First-principles data

When Ir1 Nb4 Se10 (space group P-1) is calculated with r²SCAN+rVV10, the worst-axis ρ<sub>0λ</sub> is 445 ×10⁻¹⁶ Ω m².
We ran DFT (r2SCAN) on Au6 Ca1 Ga4 (space group P-6) and found that its heat of formation is -0.34 eV per atom.